LiIn (Pm-3m): calculated and measured properties

Bulk modulus: calculated: revPBE+D3(BJ) 39.09 GPa; DFT (PBE) 33.05 GPa; DFT-LDA 41.19 GPa; PET-OMat-S (machine-learned potential) 29.41 GPa; r2SCAN meta-GGA 36 GPa; DFT (PBEsol) 35.79 GPa; MACE-MPA-0 (machine-learned potential) 27.76 GPa | experiment: 46 GPa (β-brass type, high-pressure phase, zero-pressure value from fit)